Calculated properties

When HfZr2Pd4As4 (Pm) is calculated with DFT (r2SCAN), the heat of formation is -0.92 eV/atom. When tetragonal MgScRhPt (P4̄2m) is calculated with hybrid DFT (HSE06) (remark: doubtful: it includes the strain energy of another functional's geometry), the heat of formation is -1.12 eV/atom. When cubic Ag₃TlZrS₄ (P4̄3m) is calculated with PET-OMAD-S (machine-learned potential), the heat of formation is -0.58 eV/atom. When monoclinic Y₂ScBiS₆ (C2/m) is calculated with DFT (r2SCAN) (remark: doubtful: it includes the strain energy of another functional's geometry), the heat of formation is -1.83 eV/atom. We ran DFT-LDA on tetragonal Ti₅MoRu₄ (P4/mmm) (remark: doubtful: it includes the strain energy of another functional's geometry) and found that its heat of formation is -0.61 eV/atom. We ran MACE-MPA-0 (machine-learned potential) on orthorhombic Gd₃AsO₇ (C222₁) and found that its heat of formation is -2.99 eV/atom. We ran rMS-RPBEl on hexagonal Ta₂Co₃Si (P6₃/mmc) and found that its heat of formation is -0.49 eV/atom. We ran BLYP on monoclinic La₃YAu₄Si₄ (C2/m) (remark: doubtful: it includes the strain energy of another functional's geometry) and found that its heat of formation is -0.77 eV/atom. When Mn3Pt (Pm-3m) is calculated with DFT (PBEsol) (remark: not the ground state), the heat of formation is -0.06 eV/atom. When trigonal Mo₃S₄Se₂ (P3m1) is calculated with r²SCAN+D3(BJ), the heat of formation is -0.93 eV/atom. When monoclinic Cu₂ZnGeSTe₃ (Cm) is calculated with BLYP (remark: doubtful: it includes the strain energy of another functional's geometry), the heat of formation is -0.16 eV/atom. When TaIr5 (C2/m) is calculated with SOGGA, the heat of formation is -0.35 eV/atom. When hexagonal VNiGa (P6₃/mmc) is calculated with DFT (r2SCAN), the heat of formation is -0.29 eV/atom. When triclinic C₂₀H₁₀Cl₈O₄ (P1̄) is calculated with r²SCAN+D3(BJ) (remark: doubtful: it includes the strain energy of another functional's geometry), the heat of formation is -0.26 eV/atom. We ran DFT (PBEsol) on monoclinic La₂Ni₂Au₃ (C2/m) and found that its heat of formation is -0.55 eV/atom. We ran MS2 on α-LiNbWO₆ (remark: doubtful: it includes the strain energy of another functional's geometry) and found that its heat of formation is -2.39 eV/atom.